Calculated properties

Compound & Space group & Case & Theory & Remark & Lowest principal value of the saddle's elastic dipole less the ground state's orientation average (positive if it expands the crystal) [eV] & Middle principal value of the saddle's elastic dipole less the ground state's orientation average (positive if it expands the crystal) [eV] & Highest principal value of the saddle's elastic dipole less the ground state's orientation average (positive if it expands the crystal) [eV] \\
\hline
θ-TaN & - & Ta-vacancy-assisted migration of Ta-site In, path: the lowest for long-range travel within one plane & RPBE & a rival form or path lies close; not checked against measurements & -3.2 & 2.5 & 12.5 \\
β-Si$_3$N$_4$ & #176 & interstitial Au (Au$_{i}$) diffusion, path: the lowest for long-range travel along one line, charge +1 & hybrid DFT (HSE06) & not checked against measurements & -1.0 & 0.6 & 0.6 \\
c-In$_2$O$_3$ & - & interstitial La (La$_{i}$) diffusion, path: the lowest for long-range travel, charge +3 & hybrid DFT (HSE06) & not checked against measurements & 0.7 & 13.9 & 19.0 \\
rutile SnO2 & P42/mnm & Co migration by the interstitial mechanism, path: the lowest for long-range travel along one line, charge +2 & hybrid DFT (HSE06) & the supercell may bias an open shell's anisotropy; not checked against measurements & 2.0 & 2.0 & 2.9 \\
HfO$_2$ & #29 & interstitial Ti (Ti$_{i}$) diffusion, path: the lowest for long-range travel along one line, charge +4 & hybrid DFT (HSE06) & not checked against measurements & -17.0 & -8.4 & 12.7 \\
β-Ga$_2$O$_3$ & - & interstitial F (F$_{i}$) diffusion, path: the lowest for long-range travel along one line, charge -1 & DFT (r2SCAN) & not checked against measurements & -7.8 & -0.4 & 3.3 \\
Ir & - & interstitial C (C$_{i}$) diffusion, path: the lowest for long-range travel & DFT-PBEsol & this method missed its lab check & -7.8 & 13.5 & 13.5 \\
monoclinic ZrO2 & P21/c & Si migration by the vacancy mechanism, path: the lowest for long-range travel within one plane, on Zr's site, paired with a vacancy of Zr, charge -4 & hybrid DFT (HSE06) & a rival form or path lies close; not checked against measurements & -28.5 & -15.7 & 0.9 \\
rock-salt ZrN & Fm-3m & O migration by the interstitial mechanism, path: the lowest for long-range travel & RPBE & not checked against measurements & -16.9 & 11.8 & 20.4 \\
MgO & - & interstitial N (N$_{i}$) diffusion, path: the lowest for long-range travel, charge -1 & DFT (r2SCAN) & a rival form or path lies close; not checked against measurements & -7.5 & 1.2 & 10.8 \\
AlN & - & interstitial H (H$_{i}$) diffusion, path: the lowest for long-range travel within one plane, charge +1 & hybrid DFT (HSE06) & a rival form or path lies close; not checked against measurements & -11.9 & -2.7 & -1.2 \\
alpha-Al2O3 & R-3c & F migration by the interstitial mechanism, path: the lowest for long-range travel within one plane, charge +1 & DFT (r2SCAN) & a rival form or path lies close; not checked against measurements & -7.7 & -4.8 & 6.7 \\